formula, symmetry, functional, highest long-lived on-site d-electron moment in the paramagnetic (PM) phase [μB], largest instantaneous d-electron local moment [μB]
PdRb₂H₆, No. 225, PBEsol+DMFT, 0.027, 0.834